Simulation summary

With optB86b-vdW on r²SCAN geometries, we obtain for Mn impurity in hafnium [P6<sub>3</sub>/mmc] (remark: the same calculation in r2SCAN missed its lab check on differences between solutes) an activation energy for vacancy-mediated diffusion at equilibrium, referenced to the most stable site of 3.20 eV.
With RPBE on r²SCAN geometries, we obtain for dissolved Nb in W [Pm-3n] (remark: the same calculation in r2SCAN missed its lab check on differences between solutes) an activation energy for vacancy-mediated diffusion at equilibrium, referenced to the most stable site of 6.37 eV.
With optB86b-vdW on r²SCAN geometries, we obtain for Sb impurity in osmium [P6<sub>3</sub>/mmc] (remark: the same calculation in r2SCAN missed its lab check on differences between solutes) an activation energy for vacancy-mediated diffusion at equilibrium, referenced to the most stable site of 5.70 eV.
With DFT-r2SCAN, we obtain for Sc impurity in zirconium [P6<sub>3</sub>/mmc] (remark: this method missed its lab check on differences between solutes) an activation energy for vacancy-mediated diffusion at equilibrium, referenced to the most stable site of 3.05 eV.
Calculations on La impurity in niobium [Im-3m] with RPBE on r²SCAN geometries (remark: the same calculation in r2SCAN missed its lab check on differences between solutes) yield an activation energy for vacancy-mediated diffusion at equilibrium, referenced to the most stable site of 2.71 eV.